DFT results

At the HSE06+SOC level, electrons as charge carriers in copper selenophosphate (I$\bar{4}$2m) shows a Seebeck coefficient (1e+18 cm⁻³ doping, 300 K) of -442 μV/K, a Seebeck coefficient (1e+19 cm⁻³ doping, 300 K) of -251 μV/K, a Seebeck coefficient (1e+20 cm⁻³ doping, 300 K) of -97 μV/K and a Seebeck coefficient (1e+21 cm⁻³ doping, 300 K) of -29 μV/K.
According to HSE06+SOC, electrons as charge carriers in La$_2$Pd$_2$O$_5$ (P4$_2$/m) has a Seebeck coefficient (1e+18 cm⁻³ doping, 300 K) of -556 μV/K, a Seebeck coefficient (1e+19 cm⁻³ doping, 300 K) of -359 μV/K, a Seebeck coefficient (1e+20 cm⁻³ doping, 300 K) of -179 μV/K and a Seebeck coefficient (1e+21 cm⁻³ doping, 300 K) of -85 μV/K.
According to r²SCAN+SOC, electrons as charge carriers in Ag$_6$Te$_2$Se (C2/m) (remark: The undoped crystal's own electrons and holes change the coefficient by 10 μV/K or more up to 10¹⁸ per cm³ at 300 K, up to 10¹⁹ at 600 K and up to 10¹⁹ at 900 K, and the second set's often at heavier doping and lower temperature too. Those values hang on the gap, and on giving electrons and holes the same relaxation time. r2SCAN usually makes a gap too narrow. HSE06 gives these bands a gap of 0.07 eV) has a Seebeck coefficient (1e+18 cm⁻³ doping, 300 K) of -119 μV/K, a Seebeck coefficient (1e+19 cm⁻³ doping, 300 K) of -120 μV/K and a Seebeck coefficient (1e+20 cm⁻³ doping, 300 K) of -34 μV/K.
At the r²SCAN+U+SOC level, electrons as charge carriers in orthorhombic Li$_2$NiO$_2$ shows a Seebeck coefficient (1e+18 cm⁻³ doping, 300 K) of -643 μV/K, a Seebeck coefficient (1e+19 cm⁻³ doping, 300 K) of -445 μV/K, a Seebeck coefficient (1e+20 cm⁻³ doping, 300 K) of -252 μV/K and a Seebeck coefficient (1e+21 cm⁻³ doping, 300 K) of -94 μV/K.
At the HSE06+SOC level, electrons as charge carriers in Bi$_2$Sn$_3$Te$_2$S$_4$ (R$\bar{3}$m) shows a Seebeck coefficient (1e+18 cm⁻³ doping, 300 K) of -162 μV/K, a Seebeck coefficient (1e+19 cm⁻³ doping, 300 K) of -104 μV/K and a Seebeck coefficient (1e+20 cm⁻³ doping, 300 K) of -36 μV/K.
According to r²SCAN+SOC, electrons as charge carriers in yttrium nitride (P6$_3$/mmc) has a Seebeck coefficient (1e+18 cm⁻³ doping, 300 K) of -440 μV/K, a Seebeck coefficient (1e+19 cm⁻³ doping, 300 K) of -247 μV/K, a Seebeck coefficient (1e+20 cm⁻³ doping, 300 K) of -89 μV/K and a Seebeck coefficient (1e+21 cm⁻³ doping, 300 K) of -22 μV/K.
At the HSE06+SOC level, p-type conduction in Na$_2$AgAs (Cmcm) shows a Seebeck coefficient (1e+18 cm⁻³ doping, 300 K) of 483 μV/K, a Seebeck coefficient (1e+19 cm⁻³ doping, 300 K) of 296 μV/K, a Seebeck coefficient (1e+20 cm⁻³ doping, 300 K) of 162 μV/K and a Seebeck coefficient (1e+21 cm⁻³ doping, 300 K) of 52 μV/K.
According to r²SCAN+SOC, p-type conduction in CuSn$_2$As$_3$ (Cc) (remark: The undoped crystal's own electrons and holes change the coefficient by 10 μV/K or more up to 10¹⁹ per cm³ at 300 K, up to 10²⁰ at 600 K and up to 10²⁰ at 900 K, and the second set's often at heavier doping and lower temperature too. Those values, of which some even have their sign reversed, hang on the overlap, and on giving electrons and holes the same relaxation time. r2SCAN can close a real gap) has a Seebeck coefficient (1e+18 cm⁻³ doping, 300 K) of -41 μV/K, a Seebeck coefficient (1e+19 cm⁻³ doping, 300 K) of 28 μV/K, a Seebeck coefficient (1e+20 cm⁻³ doping, 300 K) of 77 μV/K and a Seebeck coefficient (1e+21 cm⁻³ doping, 300 K) of 33 μV/K.